Computed values

r2SCAN gives Mo3Fe2GaN (space group Fd-3m, no. 227) a net magnetic moment μ of 0.00 Bohr magnetons per atom.

r²SCAN+rVV10 with the gap of HSE06, with independent particles predicts that kyawthuite (BiSbO4) has a largest principal static electronic refractive index n(0) of 2.19 and an E0 (Wemple-DiDomenico model) of 8.6 eV.

r2SCAN gives GaBP2 (space group I-42d, no. 122) a bulk elastic modulus of 121 GPa.

r²SCAN+rVV10 gives Sn5P12S5 (space group P21, no. 4) a bulk elastic modulus of 28 GPa.